{"formula": "the reaction HCOOH* → CHOH* + O* on Mo(110) precovered with 1.1 PhMe per nm²", "case": "1.75 nm² cell", "xc": "optB88-vdW//rev-vdW-DF2", "remark": "the same calculation in rev-vdW-DF2 missed its lab check on clean surfaces' barriers; any barrier to entering the layer is left out", "transition-state energy relative to the gas-phase reactant [eV]": -1.25}